First-principles data

[ωB97M-V//ωB97X-D3(BJ)] gaseous NbF2, name: niobium difluoride: Nb 5s component of the MO emptied upon vertical ionization = 56 %, Nb 4d component of the MO emptied upon vertical ionization = 35 %, vacated-MO fraction outside the free atoms' occupied AO shells (vertical ionization) = 5 %, RMS radius of the vertically ionized orbital = 1.7 Å